Calculations on a F–vacancy defect pair (F_i–V_Si) in diamond cubic silicon (Fd-3m) (charge 0, spin 1/2, about Cs symmetry, nucleus: Si with 4 Si at 2.36 Å, 5.85 Å from the atom with the most spin, mean of 2 alike) with PBEsol on HSE06 geometries yield a N↑ − N↓ in the atom's Voronoi cell of 0.018 electrons.
Calculations on a vacancy–Zr defect pair (V_O–Zr_Si) in alpha-quartz silicon dioxide (charge +1, spin 1/2, about C1 symmetry, nucleus: Si with 3 O at 1.58 to 1.59 Å, with the most spin) with PBEsol on HSE06 geometries (remark: this charge is never the stable one) yield a N↑ − N↓ in the atom's Voronoi cell of 0.423 electrons.
Calculations on Fe substituting for Si (Fe_Si) in 4H-silicon carbide (P6_3mc) (4H polytype, charge -1, spin 5/2, on the hexagonal site of Si, about C3v symmetry, nucleus: Si with 4 C at 1.85 to 1.89 Å, 3.09 Å from the atom with the most spin, mean of 3 alike) with DD-PBE0 on HSE06 geometries yield a N↑ − N↓ in the atom's Voronoi cell of 0.023 electrons.
With r2SCAN on HSE06 geometries, we obtain for an O–Al defect pair (O_i–Al_Si) in beta-silicon nitride (charge +1, spin 1, about C1 symmetry, nucleus: Si with 4 N at 1.72 to 1.74 Å, 3.49 Å from the atom with the most spin) a N↑ − N↓ in the atom's Voronoi cell of 0.003 electrons.
With HSE06 hybrid DFT, we obtain for a Si–N defect pair (Si_Hf–N_O) in m-hafnia (charge 0, spin 1/2, on the O site with 4 Hf at a mean 2.20 Å, about C1 symmetry, nucleus: Hf with 6 O at 2.03 to 2.23 Å and 1 N at 2.44 Å, 2.44 Å from the atom with the most spin) (remark: this charge is never the stable one) a N↑ − N↓ in the atom's Voronoi cell of 0.004 electrons and a Np↑ − Np↓ in the atom's PAW sphere of 0.001 electrons.
Calculations on Cu substituting for Si (Cu_Si) in zinc-blende SiGe (an ordered alloy, charge -2, spin 1/2, about Cs symmetry, nucleus: Si with 4 Ge at 2.40 to 2.41 Å, 6.12 Å from the atom with the most spin, mean of 2 alike) with HSE06 hybrid DFT yield a N↑ − N↓ in the atom's Voronoi cell of 0.013 electrons, a s-projected spin magnetization within the atom's PAW sphere of 0.001 electrons and a Np↑ − Np↓ in the atom's PAW sphere of 0.005 electrons.
With DD-PBE0 on HSE06 geometries, we obtain for a divacancy (V2) (V_Ge–V_Ge) in diamond-cubic germanium (at the measured lattice, charge -1, spin 1/2, about Cs symmetry, nucleus: Ge with 3 Ge at 2.48 to 2.50 Å, with the most spin, mean of 2 alike) (remark: this charge is never the stable one; may be spin-contaminated) a N↑ − N↓ in the atom's Voronoi cell of 0.129 electrons.